DFT-HSE06 predicts that NbIrSn (space group F-43m) has a theoretical direct band gap of 1.844 eV.
DFT-PBEsol gives orthorhombic SiCN2 (space group No. 31) ((001) in-plane biaxial strain of +3%) a lowest optical phonon frequency at Γ (imaginary shown as negative) of 99.96 cm^-1, a direction-averaged optical dielectric constant of 5.717 and a directionally averaged long-wavelength refractive index of 2.391.